Computed values

Within GGA-PBEsol, Cu substituting for Al at the Σ5 (310)[001] symmetric tilt grain boundary in θ-CuAl2 (solute concentration per unit boundary area: 1.1 nm⁻²) (remark: not checked against measurements; may include another fault beside the boundary) is found to have an E_seg at the most stable site vs. the same site type in bulk CuAl₂ (negative if bound) of -0.57 eV.